Simulation summary

Within r2SCAN+rVV10 with HSE06 band edges, P-4m2 CdZnTe2(100) [zincblende (110)] on F-43m CdTe(110) is found to have a valence-band offset (CdZnTe₂ minus CdTe) of 0.0826 eV and a conduction-band offset (CdZnTe₂ minus CdTe) of 0.321 eV. Within r2SCAN, Ca on InAlAs2(001) is found to have a γ_int of -2.67 J/m^2. Within r2SCAN+rVV10 with HSE06 band edges, the TlErS₂(0001)/SrTiO₃(100) heterointerface (remark: 4f levels left out) is found to have a valence-band offset (TlErS₂ minus SrTiO₃) of 3.35 eV and a conduction-band offset (TlErS₂ minus SrTiO₃) of 1.83 eV. the TiN(100)/RuSe₂(100) interface was studied in r2SCAN+rVV10 (remark: this method failed a lab check: work of separation), where its ideal work of separation equals 1.21 J/m^2. Within r2SCAN+rVV10, P4mm BaTiO3(100) on P-43m Cu3TaTe4(110) is found to have an ideal work of separation of 0.508 J/m^2, a shortest interfacial contact distance of 1.96 Å and an interface dipole potential of -0.317 eV. Within r2SCAN+rVV10, the MgF₂(100)/K₂SO₄(001) interface is found to have an ideal work of separation of 0.443 J/m^2, a shortest interfacial contact distance of 2.06 Å and an interface dipole potential of 2.70 eV. Within HSE06, Cu2MoO5 [C2/m] is found to have a calculated smallest direct gap of 3.16 eV. the SiO₂(101) [P4₁2₁2]/SnO₂(101) heterointerface, lattice match 3 was studied in r2SCAN+rVV10 with HSE06 band edges, where its valence-band offset (SiO₂ minus SnO₂) equals -0.234 eV and its conduction-band offset (SiO₂ minus SnO₂) equals 4.47 eV.